formula & case & method & remark & Ru-P distance in the transition state (breaking bond) [Å] & magnitude of the transition state's imaginary frequency (rigid slab) [cm-1] & net Bader charge on the adsorbate in the transition state [e] & zero-point correction to the forward barrier [eV] \\
\hline
scission of surface-bound RuH$_{2}$(PF$_{3}$)$_{4}$ into surface-bound RuH$_{2}$(PF$_{3}$)$_{3}$ and PF$_{3}$ on Ru(0001) predosed with O to 7.5 atoms/nm² & simulation cell of 1.59 nm² in the surface plane & rev-vdW-DF2 & an earlier saddle may be higher; further bonds break past the saddle & 3.62 & 26 & -0.15 & 0.02 \\